Calculated properties

At the PBE0-D3(BJ)//ωB97X-D3(BJ) level, gaseous ReMe3 (name: trimethylrhenium) (remark: not checked against measurements) shows an adiabatic ionisation energy of 6.34 eV, a vertical electron affinity of 0.21 eV, an EA_adiab of 0.44 eV and an anion VDE of 0.93 eV.

At the B2GP-PLYP-D3(BJ)//ωB97X-D3(BJ) level, gaseous CuCl(vtms) (name: chloro(vinyltrimethylsilane)copper) (remark: not checked against measurements; the double hybrid and the other functionals disagree) shows an adiabatic ionisation energy to the rearranged cation of 9.61 eV.

According to ωB97M-V//ωB97X-D3(BJ), gaseous SiH2(OAc) (name: (acetato)dihydridosilicon) (remark: not checked against measurements) has an adiabatic ionisation energy of 5.87 eV.

At the B2GP-PLYP-D3(BJ)//ωB97X-D3(BJ) level, gaseous FeCl2(CO)2 (name: dicarbonyldichloroiron) (remark: not checked against measurements; a ground state's spin is unsure) shows an adiabatic ionisation energy of 9.01 eV.

According to ωB97M-V//ωB97X-D3(BJ), gaseous C7H5F3N (SMILES [NH]c1ccc(C(F)(F)F)cc1) (remark: not checked against measurements) has an adiabatic ionisation energy of 8.41 eV.

At the ωB97M-V//ωB97X-D3(BJ) level, gaseous CH2CFCH2 (remark: not checked against measurements) shows an adiabatic ionisation energy of 8.47 eV.

At the r2SCAN-D4//ωB97X-D3(BJ) level, gaseous AsH2(OiPr) (name: isopropoxyarsine) (remark: not checked against measurements; the ion is at best metastable) shows an adiabatic ionisation energy of 8.68 eV, an EA_adiab of -0.10 eV and an anion VDE of 1.09 eV.

At the ωB97M-V//ωB97X-D3(BJ) level, gaseous Si(OH)4 (name: tetrahydroxysilane) (remark: not checked against measurements) shows an adiabatic ionisation energy of 10.94 eV.

At the B2GP-PLYP-D3(BJ)//ωB97X-D3(BJ) level, gaseous ReO2F3 (name: trifluorodioxorhenium) (remark: not checked against measurements) shows an adiabatic ionisation energy of 13.03 eV, a vertical electron affinity of 2.26 eV, an EA_adiab of 2.90 eV and an anion VDE of 3.30 eV.

According to PBE0-D3(BJ)//ωB97X-D3(BJ), gaseous ZnBr2 (name: zinc dibromide) (remark: not checked against measurements) has an adiabatic ionisation energy of 10.53 eV, a vertical electron affinity of 0.45 eV, an EA_adiab of 1.25 eV and an anion VDE of 2.40 eV.

According to PBE0-D3(BJ)//ωB97X-D3(BJ), gaseous GaMeBr2 (name: dibromo(methyl)gallium) (remark: not checked against measurements) has an adiabatic ionisation energy of 9.64 eV, an EA_adiab of 1.28 eV and an anion VDE of 2.41 eV.

At the ωB97M-V//ωB97X-D3(BJ) level, gaseous Zn(iPr)2 (name: diisopropylzinc) (remark: not checked against measurements) shows an adiabatic ionisation energy of 7.67 eV.

At the B2GP-PLYP-D3(BJ)//ωB97X-D3(BJ) level, gaseous CuBr2 (name: copper dibromide) (remark: not checked against measurements; the double hybrid and the other functionals disagree; a ground state's spin is unsure) shows an adiabatic ionisation energy of 9.31 eV.

At the PBE0-D3(BJ)//ωB97X-D3(BJ) level, gaseous GeClBr (name: bromochlorogermylene) (remark: not checked against measurements) shows an adiabatic ionisation energy of 9.76 eV, a vertical electron affinity of 1.31 eV, an EA_adiab of 1.57 eV and an anion VDE of 1.75 eV.

At the ωB97M-V//ωB97X-D3(BJ) level, gaseous Ge(CH2tBu)Cl3 (name: trichloro(neopentyl)germane) (remark: not checked against measurements; the ion is at best metastable) shows an adiabatic ionisation energy of 9.86 eV.

According to ωB97M-V//ωB97X-D3(BJ), gaseous PdF3 (name: palladium trifluoride) (remark: not checked against measurements; a ground state's spin is unsure) has an adiabatic ionisation energy of 12.55 eV.

At the B2GP-PLYP-D3(BJ)//ωB97X-D3(BJ) level, gaseous TiF (name: titanium monofluoride) (remark: not checked against measurements) shows an adiabatic ionisation energy of 6.89 eV, a vertical electron affinity of 0.88 eV, an EA_adiab of 0.91 eV and an anion VDE of 0.93 eV.

According to ωB97M-V//ωB97X-D3(BJ), gaseous WFCl2 (name: dichlorofluorotungsten) (remark: not checked against measurements; a ground state's spin is unsure) has an adiabatic ionisation energy of 8.34 eV, an EA_adiab of 1.49 eV and an anion VDE of 2.42 eV.

According to ωB97M-V//ωB97X-D3(BJ), gaseous GeCl(NEt2) (name: chloro(diethylamido)germanium) (remark: not checked against measurements) has an adiabatic ionisation energy of 8.11 eV.

According to PBE0-D3(BJ)//ωB97X-D3(BJ), gaseous AlH(nBu) (name: butylhydridoaluminium) has an adiabatic ionisation energy of 5.99 eV.

At the ωB97M-V//ωB97X-D3(BJ) level, gaseous GaH(OSiMe3) (name: hydrido(trimethylsiloxo)gallium) (remark: not checked against measurements) shows an adiabatic ionisation energy to the rearranged cation of 6.77 eV.

According to ωB97M-V//ωB97X-D3(BJ), gaseous CH3OCO (remark: not checked against measurements) has an adiabatic ionisation energy of 7.31 eV.

According to ωB97M-V//ωB97X-D3(BJ), gaseous ZnEt(py) (name: ethyl(pyridine)zinc) (remark: not checked against measurements) has an adiabatic ionisation energy of 4.67 eV.

At the r2SCAN-D4//ωB97X-D3(BJ) level, gaseous Zn(OtBu) (name: (tert-butoxo)zinc) (remark: not checked against measurements; the ion is at best metastable) shows an adiabatic ionisation energy of 8.03 eV.

According to ωB97M-V//ωB97X-D3(BJ), gaseous GaCl(OSiH3) (name: chloro(siloxo)gallium) (remark: not checked against measurements) has an adiabatic ionisation energy of 7.83 eV.

According to B2GP-PLYP-D3(BJ)//ωB97X-D3(BJ), gaseous CF2ICF2I (name: tetrafluoro-1,2-diiodoethane) (remark: not checked against measurements) has an adiabatic ionisation energy to the rearranged cation of 9.44 eV, a vertical electron affinity of 0.64 eV, an electron affinity (adiabatic, anion in loosely held pieces) of 1.99 eV and a vertical electron detachment energy of the weakly bound anionic fragment complex of 3.22 eV.

At the ωB97M-V//ωB97X-D3(BJ) level, gaseous Ti(vinyl)Cl2 (name: dichloro(vinyl)titanium) (remark: not checked against measurements) shows an adiabatic ionisation energy of 8.01 eV.

At the r2SCAN-D4//ωB97X-D3(BJ) level, gaseous GaF2I (name: difluoroiodogallium) (remark: not checked against measurements) shows an adiabatic ionisation energy of 10.33 eV and an EA_adiab of 2.04 eV.

At the CCSD(T)//ωB97X-D3(BJ) level, gaseous AlMe(iPr) (name: isopropyl(methyl)aluminium) shows an adiabatic ionisation energy of 6.07 eV.

According to ωB97M-V//ωB97X-D3(BJ), gaseous RhH(OAc) (name: (acetato)hydridorhodium) (remark: not checked against measurements) has an adiabatic ionisation energy of 7.91 eV.

According to ωB97M-V//ωB97X-D3(BJ), gaseous IrF3Cl (name: chlorotrifluoroiridium) (remark: not checked against measurements; a ground state's spin is unsure) has an adiabatic ionisation energy of 11.44 eV.

According to PBE0-D3(BJ)//ωB97X-D3(BJ), gaseous Mo(CO)5(CNMe) (name: pentacarbonyl(methyl isocyanide)molybdenum) (remark: not checked against measurements) has an adiabatic ionisation energy of 7.60 eV.